Q: What does r2SCAN+rVV10 give for Re2O4Cl5 (P1) (+1.5% biaxial strain in the (001) plane, other dimensions held)?
A: The average nearest-neighbor distance ⟨dNN⟩ is 1.961 Å, the minimum first-shell coordination distance d_min of Cl is 2.197 Å and the d_max from Cl to its first coordination shell is 2.304 Å.